Calculated properties

DFT-r2SCAN gives Ti3MnB4 (space group Pm, #6) an E_form of -0.79 eV atom⁻¹.
r2SCAN with spin-orbit coupling in second variation predicts that MnFe2Co3 (space group P4/mmm, #123) has a μ_orb of the most magnetic atom (r2SCAN) of 0.007 μ_B.